Calculated properties

| formula | space group | functional | result |
|---|---|---|---|
| C26H38N6S2 | P-1, triclinic | r²SCAN+rVV10 | density of states effective mass for electrons 4.5 m₀; Nc at 300 K 2.4e+20 per cm³; splitting between the lowest and second-lowest conduction bands 0.08 eV; density of states effective mass of holes 17 m₀; effective density of states for holes at T = 300 K 1.8e+21 per cm³; energy offset between the first and second valence bands 0.07 eV |
| La6SbTe5 | C2/m, monoclinic | r²SCAN+rVV10 | average volume of lanthanum atoms by Bader partitioning 24.8 Å^3; average volume of antimony atoms by Bader partitioning 43.9 Å^3; average volume of tellurium atoms by Bader partitioning 42.9 Å^3 |
| MgAuBi | F-43m, cubic | r²SCAN+rVV10 | reflectance (λ = 450 nm) 53 %; reflectance (λ = 550 nm) 46 %; reflectance (λ = 633 nm) 43 %; reflectance (λ = 650 nm) 43 % |
| Tl3Mg2VF9 | P-3m1, trigonal | r²SCAN+U | ΔE to next VB (same spin) 0.00 eV; absolute energy difference between the majority- and minority-spin VBMs 2.56 eV |